An ordered monolayer of the carboxylic acid C12H25NO2 (R-COOH → RCOO* + H*, R = 11-aminoundecyl, H* on a surface anion) on pristine (-111) facet of monoclinic-phase ZrO2 (surface density 4.51 molecules per nm², 2 in each cell) was studied in BEEF-vdW on rev-vdW-DF2 geometries (remark: this kind of calculation missed its lab check; such changes were mostly too negative), where its change in work function on coating (the step in the vacuum level, with no band bending) equals -1.80 eV.
An ordered monolayer of the phosphonic acid C11H23O3P (R-PO(OH)2 → RPO3H* + ½ H2, R = undec-10-enyl) on bare (100)-oriented copper surface (surface density 4.51 molecules per nm², 2 in each cell) was studied in r2SCAN+rVV10 on rev-vdW-DF2 geometries (remark: this kind of calculation missed its lab check; such changes were mostly too negative), where its change in work function on coating equals -0.59 eV.